Computed values

Crystal, Space group, Case, Theory, Remark, Result
diamond cubic Si, Fd-3m, "Zn on Si's site next to interstitial Si, net spin 1 μB at charge +1 and 0 μB at charge 0", r²SCAN, it has rearranged away from the named sites; such values missed their lab check, "Franck–Condon shift d_FC in charge state +1, from the geometry of charge state 0 0.01 eV; Huang–Rhys factor S for relaxation in charge state +1 from the geometry of charge state 0 0.27; effective phonon energy ħΩ in charge state +1, along the +1/0 configuration coordinate 35 meV; Franck–Condon shift d_FC in charge state 0, from the geometry of charge state +1 0.01 eV; Huang–Rhys factor S for relaxation in charge state 0 from the geometry of charge state +1 0.27; effective phonon energy ħΩ in charge state 0, along the +1/0 configuration coordinate 34 meV"
zirconium disulfide, "P-3m1, #164", "1T polytype, in tension along [0001], other stresses relaxed", r2SCAN+rVV10, -, tensile modulus at low strain 36 GPa